First-principles data

Task: estimate the r2SCAN+rVV10 result for Sr2CuAgSb2 [P-6m2].
Answer: C11 127 GPa, C12 42.4 GPa, C13 24.5 GPa, C33 64.7 GPa and C44 30.9 GPa

Task: estimate the r2SCAN+rVV10 result for In2MoO4(TeO3)2 [No. 14].
Answer: C44 19.9 GPa, C55 32.6 GPa, C66 33.9 GPa, C15 -8.4 GPa, C25 -23.1 GPa and C35 -11.6 GPa

Task: estimate the r2SCAN result for Ca2MgRh2In3 [No. 8].
Answer: C11 84.7 GPa, C12 40.3 GPa, C13 42.3 GPa, C22 95.1 GPa, C23 70.0 GPa and C33 98.8 GPa

Task: estimate the r2SCAN result for ScSeS [P-1].
Answer: C44 26.1 GPa, C55 31.0 GPa, C66 37.0 GPa, C14 -6.8 GPa, C15 6.1 GPa and C16 -1.9 GPa

Task: estimate the r2SCAN+rVV10 result for ZnBeTe2 [No. 156].
Answer: C11 98.4 GPa, C12 36.5 GPa, C13 26.2 GPa, C33 126 GPa, C44 26.1 GPa and C14 1.4 GPa

Q: What does r2SCAN give for barium gallate (BaGa2O4) [No. 5]?
A: The C44 is 4.5 GPa, the C55 is 29.0 GPa, the C66 is 6.7 GPa, the C15 is 7.5 GPa, the C25 is -0.7 GPa and the C35 is 7.3 GPa.

Task: estimate the r2SCAN+rVV10 result for ZnSeO3·H2O [No. 14].
Answer: C44 18.7 GPa, C55 28.8 GPa, C66 16.6 GPa, C15 -9.0 GPa, C25 0.8 GPa and C35 -3.9 GPa

Task: estimate the r2SCAN+U result for Ag3FeV2O8 [No. 15].
Answer: C46 1.7 GPa